Calculated properties

Within rigid-ion Morse (force field), CoZnO2 (space group Cm) is found to have a G_VRH of 36.21 GPa and an E_Hill of 99.58 GPa.